Simulation summary

* defect complex of an oxygen vacancy and an added fluorine atom near the a-La$_{2}$O$_{3}$/a-SiO$_{2}$ heterointerface, 2.4 Å into the a-La$_{2}$O$_{3}$ from interface 1: TASK (remark: one site in one model; shallow levels aren't counted; includes a wider rearrangement of the stack) stable charge with the Fermi level at the VBM of amorphous La2O3 1 e, stable charge with the Fermi level at the CBM of amorphous La2O3 -1 e